Computed values

bare (010) surface of NiSi (space group Pnma, b < a and b < c), Si atom (bonded to O and 3 C) of intact adsorbed SiMe3(OMe), areal coverage of 0.89 per square nanometer
functional: r²SCAN ΔSCF on r²SCAN+rVV10 geometries
remark: its lab check passed, but had no case like this; the thin slab distorts; the surface is metastable, as it has a lower form; the hole is probably overscreened in this small cell
Si 2p3/2 core-level binding energy (CLBE, Fermi-level reference, aligned to one measured peak): 102.17 eV
Si 2p3/2 binding energy shift relative to the substrate peak: 2.61 eV
relaxation contribution to the Si 2p3/2 chemical shift with respect to the substrate peak: 1.93 eV

CH3-functionalized a-SiO2 with 4.1 Si-CH3 sites per nm², Si atom (in a molecule with no bond to the surface; bonded to 3 O and C) of intact adsorbed (3-aminopropyl)triethoxysilane, areal coverage of 0.69 per square nanometer
functional: HSE06 ΔSCF on r²SCAN+rVV10 geometries
remark: its lab check passed, but had no case like this; one small patch, and a learned potential made the glass
BE(Si 2p3/2) relative to E_vac of the surface prior to adsorption (single-line experimental calibration): 106.45 eV
Si 2p3/2 binding energy shift relative to the substrate peak: -1.66 eV

chlorine-passivated Si(100)-2×1 surface with a single Cl on every dimer atom, surface Si atom (bonded to 3 Si, and to I of the adsorbate; 1.9 Å below the adsorbate-free surface's top heavy atom) beside reacted HfI4 (split into ClHfI3 (with Cl from the slab, with no bond to the surface) and I (on Si)), areal coverage of 0.85 per square nanometer
functional: r²SCAN ΔSCF on r²SCAN+rVV10 geometries
remark: its lab check passed, but had no case like this; other products may be lower
BE(Si 2p3/2) relative to E_vac of the surface prior to adsorption (single-line experimental calibration): 105.56 eV
Si 2p3/2 binding energy shift relative to the substrate peak: 0.63 eV
initial-state part of BE(Si 2p3/2) − BE(substrate Si 2p3/2): 0.52 eV
relaxation contribution to the Si 2p3/2 chemical shift with respect to the substrate peak: 0.11 eV

bare (0001)-oriented β-Si3N4 surface, surface Si atom (bonded to 3 N, and to O of the adsorbate; 0.2 Å below the adsorbate-free surface's top heavy atom) beside reacted acetic acid (split into C2H3O (on N and Si) and OH (on Si)), areal coverage of 0.67 per square nanometer
functional: PBEsol ΔSCF on r²SCAN+rVV10 geometries
remark: its lab check passed, but had no case like this; the surface is metastable, as it has a lower form; other products may be lower
BE(Si 2p3/2) relative to E_vac of the surface prior to adsorption (single-line experimental calibration): 107.74 eV
Si 2p3/2 binding energy shift relative to the substrate peak: 1.01 eV

bare Mo(110), Si atom (bonded to N and 3 C) of intact adsorbed SiMe3(NMe2), coverage 0.89 per nm²
functional: RPBE ΔSCF on r²SCAN+rVV10 geometries
remark: its lab check passed, but had no case like this; at best metastable, as a reacted form is lower; the hole is probably overscreened in this small cell
Si 2p3/2 core-level binding energy (CLBE, Fermi-level reference, aligned to one measured peak): 101.39 eV

adsorbate-free Ru (0001) facet, Si atom (in C6H18N3Si; bonded to 3 N, and to Ru of the surface) of reacted SiH(NMe2)3 (split into C6H18N3Si (on Ru) and H (on Ru)), areal coverage of 0.99 per square nanometer
functional: PBEsol ΔSCF on r²SCAN+rVV10 geometries
remark: its lab check passed, but had no case like this; other products may be lower
Si 2p3/2 core-level binding energy (CLBE, Fermi-level reference, aligned to one measured peak): 100.67 eV

clean CoSi2(111) surface with Si–Co–Si trilayer termination, surface Si atom (bonded to 3 Co and 3 Si, and to C of the adsorbate; level with the adsorbate-free surface's top heavy atom) beside reacted GaEt3 (split into C4H10Ga (on Co and Si) and C2H5 (on Si)), areal coverage of 0.91 per square nanometer
functional: r²SCAN ΔSCF on r²SCAN+rVV10 geometries
remark: its lab check passed, but had no case like this; other products may be lower
Si 2p3/2 core-level binding energy (CLBE, Fermi-level reference, aligned to one measured peak): 98.90 eV
Si 2p3/2 binding energy shift relative to the substrate peak: -0.49 eV
initial-state part of BE(Si 2p3/2) − BE(substrate Si 2p3/2): -0.49 eV
relaxation contribution to the Si 2p3/2 chemical shift with respect to the substrate peak: 0.00 eV

bare RuAl(110), Si atom (bonded to 4 Cl) of intact adsorbed SiCl4, coverage 1.00 per nm²
functional: r²SCAN ΔSCF on r²SCAN+rVV10 geometries
remark: its lab check passed, but had no case like this; at best metastable, as a reacted form is lower
Si 2p3/2 core-level binding energy (CLBE, Fermi-level reference, aligned to one measured peak): 103.48 eV

hydroxylated α-Al2O3(0001) (15.3 bridging OH/nm²), Si atom (in SiH3; bonded to 3 H, and to O of the surface) of the adsorbed product of the step O-H* + Si2H6 → O-SiH3* + SiH4, areal coverage of 0.73 per square nanometer
functional: PBEsol ΔSCF on r²SCAN+rVV10 geometries
remark: its lab check passed, but had no case like this; the product may have lower forms
BE(Si 2p3/2) relative to E_vac of the surface prior to adsorption (single-line experimental calibration): 105.50 eV